Simulation summary

compound & space group & system & method & ¹⁷O HFC principal value Aii (lowest in magnitude) [MHz] & oxygen-17 hyperfine interaction tensor eigenvalue with the middle absolute value [MHz] & principal component of A(¹⁷O) with the largest absolute value [MHz] & core spin-polarisation contribution to A_iso(¹⁷O) [MHz] \\
\hline
alpha-quartz silicon dioxide & - & Sn_{Si}-H_{i} pair, charge 0, spin 1/2, about C1 symmetry, nucleus: O with 2 Si at 1.62 Å, 2.97 Å from the atom with the most spin & HSE06 & -47.4 & -47.6 & -67.8 & 4.53 \\
monoclinic hafnium dioxide & P2_1/c, No. 14 & Mn_{Hf} center, charge -2, spin 5/2, about C1 symmetry, nucleus: O with 3 Hf at 2.10 to 2.19 Å and 1 Mn at 2.22 Å, 2.22 Å from the atom with the most spin, mean of 2 alike & HSE06 & -5.07 & -5.22 & -8.05 & 0.42 \\